Simulation summary

NaCaMnV2(PO4)3 (#15) / r²SCAN+U / density ρ 3.67 g/cc / energy relative to competing phases 11 meV per atom